When Zn2Sn2P2BiSb (P1) is calculated with DFT (PBEsol), the shear modulus (VRH average) is 28.35 GPa, the Hill Young's modulus E_H is 72.58 GPa, the highest zone-center phonon frequency of the computed cell is 333.3 1/cm, the formation energy referenced to the Cc phases of ZnSnPSb and ZnSnPBi is 1.341 meV per atom, the Poisson's ratio (Voigt–Reuss–Hill average) is 0.280 and the longitudinal wave velocity of the polycrystalline aggregate is 3.972 km s⁻¹. When Sn2Ge7Si3 (Cm) is calculated with PET-OMAD-S (machine-learned potential), the shear modulus (VRH average) is 34.18 GPa, the Hill Young's modulus E_H is 86.81 GPa, the Poisson's ratio (Voigt–Reuss–Hill average) is 0.270 and the empirical Vickers hardness estimate is 5.161 GPa.